First-principles data

HSE06 predicts that Ca_Ti (6-fold site) in ε-TiO (site fraction 1/18) has a density of states within about 0.4 eV of the Fermi level of 0.136 states/eV per atom. PBEsol gives neutral V_Al (site 1 of 3) in Al4CuPt3Ca2 (P-4m2) (30 atoms per supercell) (remark: doubtful: it relaxed to a cell whose proportions differ from the given one's by over 8%) a density of states within about 0.4 eV of the Fermi level of 0.479 states/eV per atom.